Computed values

At the r²SCAN+rVV10 level, the (10-17) ordered SnTe0.8S0.2 surface [R3m] shows a surface energy γ of 0.34 J/m^2.
According to r²SCAN+rVV10, TaW [Cmmm] has a ratio of the second-largest to the largest principal plasma energy of 0.98, a solar-weighted absorptance of a planar surface of 35 %, a visible light transmittance of a film 10 nm thick of 20 %, a quasi-static Q_LSPR (−ε1/ε2) at 1064 nm of 1.18, an optical reflectance for 1064 nm light of 79 % and a ΔR between polarizations at 1064 nm of 4 points.
According to PBEsol, with independent particles, Ti2V [I4/mmm] (gap: HSE06, wavelength: 365, period: 100, width: 30, height: 150) has an index of refraction of the film at 365 nm of 3.25 and an extinction coefficient κ of the film at a wavelength of 365 nm of 3.57.
At the r²SCAN+rVV10 level, Cd2ZnTe3 [Cc] shows a κL along the highest-κ direction at 300 K (r2SCAN, BTE) of 4.31 W/(m K).
At the r2SCAN meta-GGA level, the (10-11) PdTiF6 surface [R-3] shows a surface energy γ of 0.45 J/m^2.
According to isotropic Eliashberg theory in r²SCAN, pyrite-type RhSe2 [Pa-3] has a r2SCAN-based isotropic Migdal–Eliashberg critical temperature corrected for spin-orbit interaction where applicable of 9.6 K.
According to HSE06 hybrid DFT, tetragonal LaOF has a calculated band-gap energy of 6.36 eV.
At the r2SCAN meta-GGA level, the (001) TaCuAl surface [Amm2] shows a surface energy γ of 2.55 J/m^2.
According to r2SCAN meta-GGA, the (001) O-phase Ti2NbAl surface has an electron work function of 4.43 eV.
At the AMSET without the carriers' screening of phonons (r²SCAN's bands fitted to HSE06's, with spin-orbit coupling) level, chalcopyrite ZnGeP2 [I-42d] shows a μp from AMSET at 600 K and 10¹⁹ holes/cm³ of 66 cm²/Vs.
At the r2SCAN meta-GGA level, the (100) surface of BaAuSn3 [I4mm] shows a surface energy γ of 0.52 J/m^2.
According to r²SCAN, from the optical spectrum, Ti4NiC2 [Cmcm] has an ωp,intra of 3.15 eV.
At the r2SCAN meta-GGA level, Ba5Al5Pb [P-6m2] shows a heat of formation of -0.44 eV atom⁻¹.
According to HSE06 hybrid DFT, InGa2N3 [Cmc21] has an assured valence-band density of states effective mass at the HSE06 level of 1.97 m₀.
At the r²SCAN+rVV10 level, PbC4O4 [I4/mcm] shows a heat of formation of -0.74 eV atom⁻¹.
According to r²SCAN+rVV10, Ag3GeTe4 [I-42m] has a bulk elastic modulus of 49 GPa.